DFT results

With r2SCAN ΔSCF on r2SCAN+rVV10 geometries, we obtain for a surface O atom (bonded to 3 Ru, and to In of the adsorbate; 0.1 Å above the adsorbate-free surface's top heavy atom) beside the adsorbed product of the step InMe3 → InMe2* + Me* on Ru(0001)-(2×2) with 0.25 ML of O in hcp sites (coverage 0.99 per nm²) (remark: its lab check passed, but had no case like this; the product may have lower forms) a BE(O 1s) relative to the Fermi edge with single-line experimental calibration of 530.65 eV.
With PBEsol ΔSCF on r2SCAN+rVV10 geometries, we obtain for a surface O atom (bonded to 2 Hf, and to Ga of the adsorbate; 1.7 Å below the adsorbate-free surface's top heavy atom) beside intact adsorbed GaCl3 on OH-terminated amorphous HfO$_{2}$ (6.7 OH nm⁻²) (coverage 0.84 per nm²) (remark: its lab check passed, but had no case like this; one small patch, and a learned potential made the glass; a bond of the surface opens) a BE(O 1s) relative to E$_{vac}$ of the surface prior to adsorption (single-line experimental calibration) of 535.28 eV and an O 1s core-level shift with respect to the substrate line of 0.77 eV.
Calculations on a surface O atom (bonded to Si, and to Ge of the adsorbate; 0.3 Å below the adsorbate-free surface's top heavy atom) beside the adsorbed product of the step O-GeCl3* + Sb(SiMe3)3 → O-GeCl2(Sb(SiMe3)2)* + SiMe3Cl (earlier: GeCl4 binds at O-H and loses Cl as HCl) on α-cristobalite SiO$_{2}$(101) surface with 4.9 single silanol groups per nm² (coverage 0.61 per nm²) with r2SCAN ΔSCF on r2SCAN+rVV10 geometries (remark: its lab check passed, but had no case like this; the product may have lower forms; less sure, as electrons probably drifted into a level that the hole pulls down) yield a BE(O 1s) relative to E$_{vac}$ of the surface prior to adsorption (single-line experimental calibration) of 537.30 eV, an O 1s core-level shift with respect to the substrate line of -0.67 eV and a final-state contribution to the O 1s core-level shift relative to the substrate peak of -0.84 eV.
Calculations on an O atom (bonded to H and C, and to 2 Cu of the surface) of intact adsorbed iPrOH on bare Cu(100) surface (coverage 0.99 per nm²) with PBEsol ΔSCF on r2SCAN+rVV10 geometries yield a BE(O 1s) relative to the Fermi edge with single-line experimental calibration of 533.34 eV.